Computed values

low-density a-InGaZnO4 (ρ = 4.75 g/cm³), O atom (neighbours Zn at 1.87 Å (which has 4 O), Zn at 1.99 Å (4 O), Zn at 2.06 Å (5 O), In at 2.24 Å (5 O)), pristine structure from quench run 3, 1 eV line broadening, absolute energy scale set by the measured peak of ZnO | r²SCAN with a full core hole (remark: not checked against measurements; a learned potential made the glass) | O K-edge XAS peak cross-section (1st of 3 peaks) 1.03 Mb | maximum cross-section σ_max of O K-edge absorption peak 2 of 3 0.61 Mb | O K-edge NEXAFS cross section at the 3rd of 3 maxima 0.58 Mb